Computed values

| Formula | Space group | Functional | Volume [Å³ per atom] |
|---|---|---|---|
| CaZrSiGeO7 | P1 | PET-OMat-S (machine-learned potential) | 13 |
| Ag2ClI | P3m1 | DFT (LDA) | 28 |
| ordered Cu2Sn0.5Ge0.5Te3 | Cm | PET-OMat-S (machine-learned potential) | 28 |
| CdB2O4 | I4/m | DFT-r2SCAN | 10 |